| compound | symmetry | system | functional | remark | result |
|---|---|---|---|---|---|
| clean (110) GaP | - | reaction Sb(CH3)3(g) → Sb(CH3)2* + CH3* (dissociative adsorption; Sb(CH3)2 goes to the P atom and CH3 to the Ga atom) at two bonded surface atoms (bare Ga and bare P), 1.25 nm² cell | r²SCAN+rVV10 | its k-points omit Γ, so the gap may be too wide | theoretical E_gap (thin slab, incl. surface states, before reaction) 1.87 eV; theoretical band gap Eg of the thin slab with surface states at the transition-state geometry 1.37 eV; theoretical band gap of the thin slab with adsorbed products (surface states included) 1.87 eV |
| SiO2(101) (α-cristobalite, 4.9 single silanols/nm²) | - | band of the Si-O stretch of OH bonded to Si (mixed with the motion of the slab's own bonds; one mode per cell) at the reacting site before the step O-SiH3* + H2O → O-SiH2(OH)* + H2 (earlier: SiH3(NiPr2) binds at O-H and loses NiPr2 as HNiPr2), 1.6 nm² cell | r²SCAN+rVV10 | - | weight of the assigned motion in the band 68 % |
| clean Si(100)-p(2×2) (buckled dimers) + 6.8 HBr/nm² | - | recoil ejection of SiBr3(SiH) from the surface, kick along the outward normal to the group SiBr3(SiH) as a whole, which has 2 Si-Si bonds to the surface and whose Si lies 3.10 Å below the highest atom, 1.18 nm² cell at 0 K | HSE06 on r²SCAN geometries | the same calculation in r2SCAN missed its lab check on differences between elements' cohesive energies | unrelaxed removal energy of neutral SiBr3(SiH) (all atoms fixed) 4.19 eV |
| bare GaAs(111)B-(2×2) | - | reaction InCl(g) → InCl* (adsorption of a growth species), 1.66 nm² cell | r²SCAN+rVV10 | not checked against measurements; a bond of the slab itself opens | adsorption energy E(surface + adsorbate) − E(surface) − E(free adsorbate) -0.98 eV |
| Si3N4 on the polar faces of GaN | - | Ga atom (bonded to 4 N at 1.85 to 1.99 Å; 2.5 Å from the defect's centre; 1.6 Å into the GaN from the interface at the N face (000-1) of GaN) at a Si dangling bond (backed by three N) (charge +1; 0.6 Å into the amorphous Si3N4 from the interface at the N face (000-1) of GaN) in a stack | r²SCAN ΔSCF on HSE06 geometries | atoms' shifts narrowly missed their lab check; one small model of the interface | Ga 2p BE shift (reference: mean line position inside defect-free GaN) 0.91 eV |
| Pd2Si | P-62m | Ta on Si's site, the lowest of the inequivalent sites | optB86b-vdW on r²SCAN geometries | not checked against measurements | solution energy of Ta relative to bulk Ta and bulk Si 1.73 eV |
| amorphous multicomponent oxide with In, Ga and Zn cations in a mole ratio of 2:1:2 | - | In atom (bonded to 5 O at 2.15 to 2.27 Å), defect-free, quenched sample 6 | r2SCAN | such values missed their lab check, which had only other elements; a learned potential made the glass | ¹¹⁵In quadrupolar coupling constant C_Q 196 MHz; quadrupole asymmetry parameter η 0.79 |
| wurtzite aluminum nitride | - | B-for-Al substitution paired with an Al vacancy, charge 0, C1 symmetry, atom: the defect's B, with 4 N as neighbours | r2SCAN | the ground state's spin is unsure | highest single-atom vibrational wavenumber with all other atoms frozen 705 1/cm; Einstein-oscillator wavenumber ν̃_E for one atom vibrating along its second-stiffest axis in an otherwise rigid lattice 629 1/cm; single-atom vibrational frequency in the softest direction with all other atoms frozen 564 1/cm |
| (-111) facet of monoclinic ZrO2, bare before replacement of O by 2 F at 10.5 nm⁻² | - | recoil ejection of ZrF from the surface, kick along the outward normal to the group ZrF as a whole with ligands that it shared with its neighbours, which has 3 Zr-O, 4 Zr-F and 1 F-Zr bonds to the surface and whose Zr lies 4.33 Å below the highest atom, 1.33 nm² cell at 0 K | r²SCAN molecular dynamics | not checked against measurements; may be off, as the trajectory didn't conserve energy well; it passes close to another atom; the threshold for a recoil of one of its atoms alone could be quite different | recoil energy threshold for removal of Zr as ZrF2O 19.3 eV |
| amorphous In-Ga-Zn oxide (In:Ga:Zn = 2:1:3) | - | In atom (with a share of the trapped electrons; neighbours O at 2.12, 2.14, 2.14 and 2.25 Å; nearest metal In at 3.18 Å; 2.01 Å from the defect) at an O vacancy (charge 0; the missing O was bonded to 3 In; nearest metals In at 1.9 Å, In at 2.0 Å, In at 2.6 Å, Ga at 2.7 Å and Ga at 3.2 Å) | r2SCAN | not checked against measurements; a learned potential made the glass; with the core hole its sign may differ | initial-state In 1s core-level binding energy shift relative to the In average in the defect-free film 0.04 eV; ΔEB(In 1s, initial state) with respect to the same site in the defect-free cell 0.22 eV |
| a-GaZnO (Ga:Zn = 5:1) | - | Ga atom (neighbours O at 1.85, 1.86 and 1.88 Å; H at 1.55 Å; nearest metal Ga at 2.75 Å; 1.55 Å from the defect) at interstitial H (charge -1; as H on metal; nearest metals Ga at 1.5 Å, Ga at 2.5 Å, Ga at 2.8 Å, Ga at 2.9 Å and Ga at 2.9 Å) | HSE06 on r²SCAN geometries | such values missed their lab check; a learned potential made the glass; usually not the lowest form at this charge; includes a lasting rearrangement of the glass | ⁷¹Ga quadrupole coupling constant (C_Q) 21.7 MHz; quadrupole asymmetry parameter η 0.89 |
| amorphous multicomponent oxide with In, Ga and Zn cations in a mole ratio of 1:3:2 | - | O atom (bonded to 2 In and 1 Ga; 2.73 Å from the defect) at an O vacancy (charge 0; the missing O was bonded to 2 In and 1 Ga; nearest metals In at 1.3 Å, In at 1.8 Å, Ga at 2.9 Å, Zn at 3.3 Å and Zn at 3.5 Å) | r2SCAN | such values missed their lab check; a learned potential made the glass | C_Q(¹⁷O) 2.78 MHz; quadrupole asymmetry parameter η 0.82 |
| Si0.5Ge0.5(100)-2×1 with 1 ML of H (one on every dimer atom) | - | surface Si atom (bonded to H, Si and Ge, and to S of the adsorbate; 0.1 Å above the adsorbate-free surface's top heavy atom) beside adsorbed atomic S, coverage 0.82 per nm² | r²SCAN+rVV10 | one random arrangement of the alloy; a bond of the surface opens | Si–H bond length 1.49 Å; Si–Si bond length 2.36 Å; Si–Ge bond length 2.39 Å; silicon–sulfur bond distance to the adsorbate 2.15 Å |
| SiH3SiH2 adsorbed on Si-terminated NbSi2(10-12) precovered with 7.8 CH3 per nm² | - | 1.53 nm² cell | r²SCAN+rVV10//rev-vdW-DF2 | the same calculation in rev-vdW-DF2 missed its lab check on clean surfaces; the surface itself rearranges; the layer rearranges into a higher form than its reference, and a lower one may exist; may include a further rebuilding of the surface | E_form using SiH4 gas and H2 gas as references -0.37 eV |
| TS1 structure for attack of HF on SiF3-N(CH3)2 (a molecular model of SiCN) leading to Si–N cleavage in water | - | 3 further explicit waters, etchant at 1 mol/L, associative path; at this point: Si-F forms and H transfer | ωB97M-V/SMD//B3LYP-D4 | - | Wiberg bond index of the Si–N bond to the leaving group 0.79; central Si atomic charge (IAO) 2.03 e; leaving N atom charge (IAO) -0.72 e; Wiberg bond order (WBO) of the forming silicon–fluorine bond 0.16 |
| amorphous In-Ga-Zn oxide (In:Ga:Zn = 3:1:1) | - | In atom (bonded to 5 O; 2.89 Å from the defect) at interstitial H (charge +1; as a hydroxyl; nearest metals Zn at 2.4 Å, Zn at 2.4 Å, In at 2.7 Å, In at 2.9 Å and Ga at 3.0 Å) | r2SCAN | not checked against measurements; a learned potential made the glass; without the cell's charged background, about 0.2 eV higher per unit of positive charge; with the core hole its sign may differ | initial-state In 1s core-level binding energy shift relative to the In average in the defect-free film -0.06 eV; ΔEB(In 1s, initial state) with respect to the same site in the defect-free cell 0.07 eV |
| 4H-silicon carbide | - | Sc-for-Si substitution paired with a C interstitial, 4H polytype, charge -1, on the Si site with 4 C at 1.88 to 1.89 Å and the C site with 4 Si at 1.89 Å, atom: Sc with 6 C at 2.10 to 2.72 Å, part of the defect | PBEsol ΔSCF on r²SCAN geometries | such values missed their lab check, which had only other elements | Sc 2p core-level shift with respect to Sc_Si in the -1 charge state -0.90 eV |
| the aqueous cleavage of the Si-O bond of SiF3-OHf(OH)3 (a cluster model of a silicate of Hf) by water | - | 3 further explicit waters, in pure water, associative path | PBE0-D3(BJ)/SMD//B3LYP-D4 | this method missed its lab check; includes the metal's uptake of water; the metal may hold too few waters; forms with a further bridge, which can be much lower, were left out | Gibbs free energy change for forming the third intermediate (adduct) from the isolated reactants at 25 °C -13.2 kJ mol⁻¹; free energy ΔG of the fourth reaction intermediate referenced to infinitely separated reactants (adduct, 25 °C) -4.8 kJ mol⁻¹; ΔG(TS5, Si-O breaking) at 25 °C relative to separated reactants 9.0 kJ mol⁻¹; Gibbs energy ΔG of the post-reactive complex relative to the reactants at infinite separation (25 °C) -32.3 kJ mol⁻¹ |
| pristine tantalum (110) substrate | - | surface Ta atom (bonded to 10 Ta, and to O and Ru of the adsorbate; 0.1 Å above the adsorbate-free surface's top heavy atom) beside reacted RuO4 (split into ORu (on Ta) and 3 × O (on Ta)), coverage 0.81 per nm² | PBEsol ΔSCF on r²SCAN+rVV10 geometries | its lab check passed, but had no case like this; other products may be lower | Ta 4f7/2 BE (vs. EF, one-point calibration to experiment) 22.37 eV; Ta 4f7/2 binding energy shift relative to the substrate peak 0.80 eV |
| alpha-aluminum oxide | - | Ni-for-Al substitution, charge -2, spin 1/2, about C1 symmetry, nucleus: O with 3 Al at 1.79 to 1.90 Å and 1 Ni at 2.24 Å, 2.24 Å from the atom with the most spin | DD-PBE0 on HSE06 geometries | - | isotropic part of the ¹⁷O hyperfine tensor -25.1 MHz; anisotropic part b of the ¹⁷O hyperfine interaction (A∥ = a_iso + 2b) -4.00 MHz; oxygen-17 quadrupole coupling constant (QCC) 2.53 MHz; atomic spin population (Voronoi partitioning) 0.021 electrons |
| an O vacancy near the interface of amorphous SiO2 on β-Ga2O3(010) | - | 3.7 Å into the β-Ga2O3 from interface 1, at a site bonded to 3 Ga | HISS | one site in one model; shallow levels aren't counted | stable defect charge with Fermi energy at the valence band top of β-Ga2O3 2 e; stable charge with the Fermi level at the CBM of β-Ga2O3 0.00 e |
| reaction Zr(cyclo[C(CH2)CHCHCHCH])(MeCp)* → Zr(MeCp)* + cyclo[C(CH2)CHCHCHCH]* on Si-terminated ZrSi2(021) (axes c < a < b) | - | - | RPBE//rev-vdW-DF2 | this method puts whole depositions too far uphill | ΔE_rxn (species adsorbed separately) -0.47 eV |
| diniobium nitride (Nb2N) | P-31m | interstitial Be (Be_{i}) diffusion | r2SCAN | not checked against measurements | in-plane migration barrier, (001) plane 2.11 eV; migration barrier in all three dimensions 3.00 eV; formation energy of the highest transition state for Be migration, referenced to bulk Be 4.10 eV |
| GaF3 in the amorphous phase | - | ligand transfer F* + TiCl4 → Cl* + TiFCl3, which hands Cl to a top Ga atom (originally bonded to 5 F), 1.39 nm² cell | HSE06-D3(BJ)//r²SCAN+rVV10 | not checked against measurements; one site of one small amorphous model | net reaction energy including product desorption, relative to the separated reactants -0.60 eV; energy of the adsorbed product state with respect to the separated reactants -1.20 eV; ΔE_des of the gaseous product 0.61 eV |
| tantalum(V) nitride (Ta3N5) | Cmcm | Ba-for-Ta substitution, on the 4c site with 6 N neighbours at a mean 2.08 Å, with chemical potentials relative to the elements of -1.68 eV for Ba and -1.68 eV for Ta | r²SCAN with HSE06 band edges | not converged with the cell's size; not checked against measurements | formation energy E_f of the defect with charge +1 for a Fermi level at the top of the valence band 5.28 eV; formation energy E_f of the defect with charge 0 for a Fermi level at the top of the valence band 7.39 eV; formation energy E_f of the defect with charge -1 for a Fermi level at the top of the valence band 7.58 eV; formation energy E_f of the defect with charge -3 for a Fermi level at the top of the valence band 9.92 eV; formation energy for EF in the middle of the band gap 6.41 eV |
| gallium-doped ZrO2, monoclinic P21/c polymorph, 6.25% cation-site substitution, 1.56% of O sites vacant as compensation | - | clamped to the polar phase's (001) plane at 0% biaxial strain, in its own lowest orientation, one quasi-random Zr30Ga2O63 cell | HSE06 on r²SCAN+rVV10 geometries | not checked against measurements | highest occupied electronic level measured from that of the polar Pca2_1 film, with energies lined up at the anions -0.07 eV; CBM position referenced to the CBM of the polar Pca21 film, using anion alignment 0.00 eV |
| InAu2Lu2 | P4/mbm | (001) top surface, current in that plane and perpendicular to [100], single crystal with fully diffuse surfaces | RPBE + a Boltzmann size-effect model | not checked against measurements; its bulk resistivity comes from a calculation that missed its lab check; the phonons aren't converged; the lattice has imaginary phonons at 295 K in one or more functionals | 295 K resistivity of a 5 nm-thick film 69.1 μΩ-cm; 295 K resistivity of a 10 nm-thick film 62.1 μΩ-cm; 295 K resistivity of a 20 nm-thick film 58.5 μΩ-cm |
| bare WC(0001), ending in W | - | ordered monolayer of the phosphonic acid C12H27O3P (R-PO(OH)2 → RPO3H* + ½ H2, R = dodecyl), 3.9 molecules per nm², 2 per cell | rev-vdW-DF2 | this kind of calculation missed its lab check; such changes were mostly too negative | Φ_coated − Φ_uncoated -2.76 eV |
| AlH(CH3)2* → AlH(CH3)* + CH3* on Br-precovered, Al-terminated Al3Ta(110) (7.2 Br/nm²) | - | 1.4 nm² cell | r²SCAN+rVV10//rev-vdW-DF2 | the same calculation in rev-vdW-DF2 missed its lab check on clean surfaces' barriers; the layer has a lower arrangement that the search missed; the surface itself rearranges; counts from the reactant's rearranged layer; the top may be too high, as its layer is in a higher form than the reactant's; may include a further rebuilding of the surface; any barrier to entering the layer is left out | saddle-point energy with respect to the gaseous reactant -0.81 eV |
| the reaction CH2C* + O* → CHC* + OH* on Rh(100) | - | - | r²SCAN+rVV10//rev-vdW-DF2 | the same calculation in rev-vdW-DF2 missed its lab check | activation barrier with respect to the separately adsorbed reactants 0.95 eV |
| Zn3MgSe4 | P-43m | Ag-for-Mg substitution, an ordered alloy | HSE06 | - | max. stable charge state q 1 e; lowest stable defect charge state -1 e |
| Al3Os2 | I4/mmm | substrate-free layer, 0.71 nm thick, parallel to the (001) plane, 5 atomic layers, both faces Al-terminated and cut 1.26 Å above the next Os layer, 300 K, current along [010] | PBEsol on rescaled r²SCAN geometries | not checked against measurements | ballistic conductance per unit width for a Fermi level shift of -0.2 eV 7.47 G₀/nm; ballistic conductance per unit width for a Fermi level shift of -0.1 eV 5.55 G₀/nm; ballistic conductance per unit width for a Fermi level shift of +0.1 eV 4.29 G₀/nm; ballistic conductance per unit width for a Fermi level shift of +0.2 eV 4.04 G₀/nm |